First-principles data

- Ge–Ge oxidation in GeHF2–GeH3 (Ge cluster model) by HO2⁻(aq), 3 further explicit waters, etchant at 1 mol/L, multistep oxidation: PBE0-D3(BJ)/SMD//B3LYP-D4 (remark: this method missed its lab check) ΔG of the reactant complex vs. separated reactants (25 °C) 20.8 kJ mol⁻¹, Gibbs free energy change for forming the intermediate adduct from the separated reactants at 25 °C -23.0 kJ mol⁻¹, ΔG(TS2) vs. separated reactants (Ge–O formation, Ge–Ge and O–O scission, H transfer, 25 °C) 43.2 kJ mol⁻¹, relative free energy of the product complex (PC) at 25 °C, with the sum of the isolated reactants set to zero -404.8 kJ mol⁻¹
- reaction cyclo[C(CH(CH3)2)CH(O)CHC(CH3)CHCH]* → cymene* + O* on Ru(0001), cymene: p-cymene: RPBE//rev-vdW-DF2 activation energy (Ea) relative to the adsorbed reactant state 0.48 eV
- amorphous phase of Ga2O3, one H2O molecule, at one cell's lowest site, centred 2.3 Å from the nearest atom of the undisturbed glass, closest contact H to O 1.68 Å, at rest: r2SCAN+rVV10 (remark: a learned potential made the glass; for the intact gas, which may also react with the glass) highest harmonic frequency of the guest (host atoms fixed) 3400 cm-1, 2nd highest harmonic frequency from the guest-only partial Hessian 3180 cm-1, 3rd highest harmonic eigenfrequency of the guest with the glass immobilised 1660 cm-1, 4th largest harmonic wavenumber of the guest species with the host immobilized 880 cm-1, 5th largest harmonic wavenumber of the guest species with the host immobilized 720 cm-1, 6th largest harmonic wavenumber of the guest species with the host immobilized 620 cm-1
- α-cristobalite SiO2(101) with 4.9 single Si-OH groups per nm², reaction O-SiMe2(NMe2)* + iPrOH → O-SiMe2(OiPr)* + HNMe2 (co-reactant's ligand exchange; following O-H* + SiMe2(NMe2)2 → O-SiMe2(NMe2)* + HNMe2; the grafted Si is bonded to one O of the surface), 1.63 nm² cell: r2SCAN+rVV10 Si-O bond length of the newly formed bond in the product 1.66 Å, H-O bond length of the newly formed bond in the product 0.97 Å
- amorphous phase of Zn2SiO4, reaction Zn-O + H2O → Zn-OH + H-O of one molecule with one Zn-O bond, at one 1.93 Å bond picked for a low transition state, with the attacked Zn bonded to 4 O, and the leaving O to 1 Si and 2 Zn at angles of 107° and 117° to the bond, in the product: r2SCAN+rVV10 (remark: a learned potential made the glass; other bonds change too; the attacked bond doesn't fully break) Zn–O distance (attacked atom to leaving atom) 2.04 Å, Zn–O distance (attacked atom to the molecule's O) 2.01 Å, d(O_molecule–H_transferred) 2.31 Å, distance d(O–H) between the leaving and transferred atoms 0.98 Å
- Cu (Fm-3m), free-standing 0.21 nm thick (111) film, 1 atomic layer, 300 K, current along [10-1]: PBEsol on rescaled r2SCAN geometries (remark: not checked against measurements) ballistic Landauer conductance per unit width at μ − EF = -0.2 eV 3.52 G₀/nm, ballistic Landauer conductance per unit width at μ − EF = -0.1 eV 3.56 G₀/nm, ballistic Landauer conductance per unit width at μ − EF = +0.1 eV 3.64 G₀/nm, ballistic Landauer conductance per unit width at μ − EF = +0.2 eV 3.69 G₀/nm
- second transition state in the aqueous cleavage of the Si-O bond of Si(OH)2(O⁻)-OSiH3 (a cluster model of SiO2 in an alkali) by acid hydrolysis with H3O⁺, 3 further explicit waters, etchant at 1 mol/L, associative path; at this point: 2 H transfers: B3LYP-D4/C-PCM Si–O(leaving group) distance 1.755 Å, imaginary frequency (absolute value) 674 cm-1
- Ta,N-codoped polar orthorhombic HfO2 (Pca2₁) with Ta on 6.25% of cation sites and N on 3.12% of anion sites, stress-free, one quasi-random Hf30Ta2O62N2 cell: r2SCAN (remark: not checked against measurements) average high-frequency dielectric constant ε∞ 4.87
- Si(111) whose top-layer Si atoms each carry one H, etch step (*Si)3SiCl + Cl2(g) → (*Si)2SiCl2 + *SiCl (Cl2 breaking the Si-Si back bond), 1.15 nm² cell: HSE06-D3(BJ)//r2SCAN+rVV10 (remark: r2SCAN+rVV10 missed its lab check on barriers; a lower path may exist) activation barrier relative to the adsorbed state 1.17 eV, saddle-point energy relative to the separated reactants 0.92 eV, overall energy barrier (largest energy rise from any state to any later state) 1.17 eV
- NH2- and NH-covered beta-phase Si3N4(0001) (6.0 and 6.0 per nm², respectively), Cl atom (in ClHSi; bonded to Si; accepting 2 H bonds from N) of the adsorbed product of the step N-H* + N-SiHCl2* → (N)2SiHCl* + HCl (earlier: SiHCl3 binds at N-H and loses Cl as HCl), coverage 0.67 per nm²: HSE06 ΔSCF on r2SCAN+rVV10 geometries (remark: not checked against measurements; the product may have lower forms) Cl 2p3/2 XPS chemical shift referenced to the Cl atom bonded to Si in the free SiHCl3 molecule -3.16 eV
- amorphous InGaZnO4 of low density (5.53 g/cm³), O atom (bonded to 1 In and 2 Ga; 2.90 Å from the defect) at an O vacancy holding one H (charge -1; as H on metal; the missing O was bonded to 2 In and 1 Zn; nearest metals Zn at 1.7 Å, In at 1.7 Å, In at 2.3 Å, Zn at 3.2 Å and In at 3.3 Å): r2SCAN (remark: such values missed their lab check; a learned potential made the glass; metals trap two of the electrons, and in HSE06 such forms are almost never as stable as charge +1) C_Q(¹⁷O) 4.06 MHz, ηQ 0.32
- isolated neutral Cu–La diatomic system, lowest electronic state found, relative to the separate atoms: scalar-relativistic CCSD(T) (remark: not checked against measurements; less sure, as one determinant describes the pair poorly) energy relative to the separated atoms at R = 1.2 Å 60.60 eV, energy relative to the separated atoms at R = 1.3 Å 38.56 eV, energy relative to the separated atoms at R = 1.4 Å 24.41 eV, energy relative to the separated atoms at R = 1.5 Å 15.26 eV, energy relative to the separated atoms at R = 1.6 Å 9.339 eV, energy relative to the separated atoms at R = 1.8 Å 3.071 eV
- HfO2 (amorphous, 6.7 surface F per nm²), surface Hf atom (bonded to 6 O and F; 3.5 Å below the surface's top heavy atom; one of 2 alike): r2SCAN on r2SCAN+rVV10 geometries (remark: one small patch, and a learned potential made the glass; the surface is metastable, as it has a lower form) atoms-in-molecules (AIM) charge on Hf in the ground state 2.66 e, final-state partial charge on Hf from Bader analysis, including the charge of the core hole 2.80 e, spread of initial-state Hf 4f7/2 binding-energy shifts over like sites (maximum minus minimum) 0.32 eV
- amorphous SiO2 capped with amorphous La2O3, Si atom (bonded to 4 O at 1.60 to 1.62 Å; 6.3 Å into the amorphous SiO2 from the interface) in a stack: PBEsol ΔSCF on HSE06 geometries (remark: atoms' shifts narrowly missed their lab check; one small model of the interface; the frozen core made Si's shifts 12% too large in test molecules) Si 2p BE shift (reference: mean peak position inside the amorphous SiO2 film) 0.02 eV, initial-state ΔBE(Si 2p) vs. mean line in the a-SiO2 interior 0.00 eV, final-state contribution to the Si 2p core-level shift relative to the mean line inside the amorphous SiO2 0.02 eV
- Mo(CO)5(ads) on Si-terminated t-MoSi2(112) with preadsorbed Si (15.7 nm⁻²), 1.65 nm² cell: rev-vdW-DF2 (remark: this method missed its lab check on clean surfaces; the search may have missed a lower arrangement of the layer; the layer is metastable) formation energy relative to Mo(s), CH4(g), H2O(g) and H2(g) 8.32 eV, change in adsorbate binding energy from the clean surface (positive = weakened, negative = strengthened) -0.10 eV
- surface-fluorinated wurtzite ZnO(10-10), θ(F) = 11.9 nm⁻², reaction ZnH* + F* + SiH4(g) → ZnH2* + SiH3F(g) at a top Zn atom (originally bonded to 4 F and 1 O), 1.34 nm² cell: rev-vdW-DF2//r2SCAN+rVV10 (remark: not checked against measurements; a state may be metastable; the surface is metastable, as it has a lower form) reaction energy of the ligand's uptake -0.43 eV